DFT results

[PBEsol0+SOC] monoclinic Be2Si2PSb3 in C2, No. 5: lowest optical phonon at the zone centre (negative if imaginary) = 96.21 cm⁻¹
[DFT (r2SCAN)] tetragonal BeZn2CdS4 in P-42m, No. 111: lowest optical phonon at the zone centre (negative if imaginary) = 76.09 cm⁻¹, mean electronic relative permittivity = 5.361, long-wavelength refractive index (mean over directions) = 2.315, birefringence (extraordinary less ordinary index) = -0.022
[DFT-PBEsol] trigonal Cd2ZnS2Te in P3m1, No. 156: lowest optical phonon at the zone centre (negative if imaginary) = 30.47 cm⁻¹
[hybrid DFT (HSE06)] tetragonal CoRh2Au in I-4m2, No. 119 (remark: doubtful: the result may have an error that comes from the set-up or the analysis): lowest optical phonon at the zone centre (negative if imaginary) = 114.3 cm⁻¹
[DFT-PBEsol] cubic FrCdCl3 in Pm-3m, No. 221, +2.25% shear deformation between [110] and [001]: lowest optical phonon at the zone centre (negative if imaginary) = 44.17 cm⁻¹, mean electronic relative permittivity = 3.696, long-wavelength refractive index (mean over directions) = 1.923
[DFT (r2SCAN)] monoclinic KHS in P2_1/m, No. 11: lowest optical phonon at the zone centre (negative if imaginary) = 55.63 cm⁻¹, mean electronic relative permittivity = 2.708, long-wavelength refractive index (mean over directions) = 1.645
[DFT-PBEsol] Ag5H4F in R-3m: lowest optical phonon at the zone centre (negative if imaginary) = -400.0 cm⁻¹
[DFT (r2SCAN)] orthorhombic Ti2Fe in Cmcm, No. 63: lowest optical phonon at the zone centre (negative if imaginary) = 136.9 cm⁻¹
[PET-OMAD-S (machine-learned potential)] tetragonal Au2CuSbS4 in I-42m, No. 121, keeping the Ag2CuSbS4 lattice: lowest optical phonon at the zone centre (negative if imaginary) = 25.30 cm⁻¹
[r²SCAN+rVV10] trigonal WSeTe in P-3m1, No. 164: lowest optical phonon at the zone centre (negative if imaginary) = 15.20 cm⁻¹
[DFT (r2SCAN)] tetragonal Ta3MnRh4 in I4/mmm, No. 139: lowest optical phonon at the zone centre (negative if imaginary) = 72.17 cm⁻¹
[DFT-PBEsol] orthorhombic Sc2TaPt3 in Immm, No. 71: lowest optical phonon at the zone centre (negative if imaginary) = 61.26 cm⁻¹
[MACE-MPA-0 (machine-learned potential)] rhombohedral Sn2InN in R-3m, No. 166: lowest optical phonon at the zone centre (negative if imaginary) = -188.7 cm⁻¹
[DFT-PBEsol] rhombohedral LaSc3O6 in R3, No. 146: lowest optical phonon at the zone centre (negative if imaginary) = 115.8 cm⁻¹, mean electronic relative permittivity = 4.914, long-wavelength refractive index (mean over directions) = 2.217, birefringence (extraordinary less ordinary index) = -0.081
[DFT-PBEsol] tetragonal Al3As2Sb in I-4m2, No. 119: lowest optical phonon at the zone centre (negative if imaginary) = 67.84 cm⁻¹, mean lattice thermal conductivity at 300 K = 33.32 W/(m K), lattice thermal conductivity across the c axis at 300 K = 37.26 W/(m K), mean lattice thermal conductivity at 300 K with a single isotope of each element = 33.74 W/(m K)
[MACE-MPA-0 (machine-learned potential)] Y2ZnIn in P4/mmm, -1.2% uniaxial strain along [001]: lowest optical phonon at the zone centre (negative if imaginary) = 91.93 cm⁻¹